Calculated properties

At the transition-state theory on rev-vdW-DF2//r2SCAN+rVV10 level, the reaction O-H* + Hf(OtBu)4 → O-Hf(OtBu)3* + tBuOH (Hf(OtBu)4 = tetrakis(tert-butoxo)hafnium) at a full inhibitor layer of (dimethylamino)trimethylsilane (bound by SiMe3(NMe2) + H* → SiC3H9* + C2H7N; 2.5 per nm²) on amorphous HfO$_{2}$ with 6.7 OH/nm² (cell footprint 1.19 nm², gas pressure set to 10 Pa) (remark: not checked against measurements; a surface atom is drawn up, over an unknown barrier; an unconfirmed saddle; crowded by its periodic images; one patch of a glass that a learned potential made; the top may be a constrained point on the way into the layer; with estimated vibrations) shows a base-10 logarithm of the per-site net rate in s⁻¹ at 150 °C, assuming no competing reactions of -15.3, a base-10 logarithm of the per-site net rate in s⁻¹ at 250 °C, assuming no competing reactions of -13.7 and a base-10 logarithm of the per-site net rate in s⁻¹ at 350 °C, assuming no competing reactions of -12.5.
At the transition-state theory on optB88-vdW//r2SCAN+rVV10 level, the reaction [C2H5S]* + MoCl5 → Cl* + [C2H5S]MoCl4* at a full inhibitor layer of diethyl sulfide (bound by Et2S → C2H5S* + C2H5*; 2.2 per nm²) on bare TiN(100) (1.78 nm² cell, gas at 10 Pa) (remark: not checked against measurements; from a constrained structure, not a true saddle; no saddle was found; with estimated vibrations) shows a log10 of the site-normalized forward reaction rate in s⁻¹ at 400 °C, treating the reaction as irreversible of 4.1.
According to optB88-vdW//r2SCAN+rVV10, the reaction MoF6 → MoF5* + F* at a full inhibitor layer of aniline (bound by aniline → C6H6N* + ½ H2; 2.7 per nm²), less one molecule per cell, on clean W(110) (simulation cell cross-section 1.48 nm²) (remark: not checked against measurements; an unconfirmed saddle) has an apparent barrier (transition state vs. separated reactants) of -4.16 eV, an E$_{TS}$ − E$_{IS}$, with the adsorbed state as initial state (IS) of 0.11 eV and a transition-state destabilization by the inhibitor (positive if raised), inhibited minus uninhibited surface at their respective best sites of -1.45 eV.
At the r2SCAN+rVV10 level, HfCl4 adsorbed on a full inhibitor layer of (dimethylamino)dimethyl(octyl)silane (bound by SiMe2(nOct)(NMe2) → SiC12H28N* + ½ H2; 1.9 per nm²), less one molecule per cell, on clean Ru(0001) (simulation cell cross-section 1.57 nm²) (remark: not checked against measurements; it binds more strongly between the inhibitors; the reference layer relaxed to a lower form) shows a ΔE$_{ads}$ for the molecularly adsorbed state (negative = stable) of -0.50 eV.
At the transition-state theory on rev-vdW-DF2//r2SCAN+rVV10 level, the reaction CoCp(CO)2 → Co(C5H5)(CO)* + CO* (CoCp(CO)2 = dicarbonyl(cyclopentadienyl)cobalt) at a full inhibitor layer of aniline (bound by aniline → C6H6N* + ½ H2; 5.4 per nm²), less one molecule per cell, on clean Cu(111) (cell footprint 1.48 nm², gas pressure set to 10 Pa) (remark: not checked against measurements; from a constrained structure, not a true saddle; the top may be a constrained point on the way into the layer; with estimated vibrations) shows a log10(k/s⁻¹) from the adsorbed state at 250 °C of -13.4.
At the transition-state theory on HSE06-D3(BJ)//r2SCAN+rVV10 level, the reaction Ru(cymene)(chd·H)* + H2 → RuH(cymene)(chd·H)* + H* (with that H on an atom that held the fragment) on a-SiO$_{2}$:OH (4.1 per nm²) with O-Ru(cymene)(chd·H)* from the O-H* + Ru(cymene)(chd) step (cell footprint 1.45 nm², gas pressure set to 10 Pa) (remark: not checked against measurements; a lower path may exist; one patch of a glass that a learned potential made; the precursor's own reaction is doubtful; the slab has a lower form) shows an activation energy for reaction out of the adsorbed state from the Arrhenius equation at 250 °C of 1.03 eV, a log10(k/s⁻¹) from the adsorbed state at 250 °C of -0.1 and a log10 of the site-normalized forward reaction rate in s⁻¹ at 250 °C, treating the reaction as irreversible of -6.3.